Computed values

crystal, symmetry, case, theory, magnetic moment [μB/atom]
LaFe4Al8, I4/mmm, spins alternating (110) planes, DFT-r2SCAN, 0.00
Ga2CuIr2CrZr2, P-4m2, -, DFT (LDA), 0.19
Ag2Cu2Rh3, Cmcm, -, DFT (LDA), 0.00
FeCo2B2, P4/mbm, -, r²SCAN+SOC, 0.97
Co2FeTe4, C2/m, -, DFT-PBEsol, 0.13
Al4Ir3Co2, Pmmm, spins parallel, AM05, 0.41
MnMg5S6, C2/m, -, DFT-HSE06, 0.42
NiIrFeNb, Pmmm, -, SCAN+rVV10, 0.44